TiSiO4 (Cmmm), (100) surface, 9.4 Å film
functional: PBEsol+U
ionization potential: 7.58 eV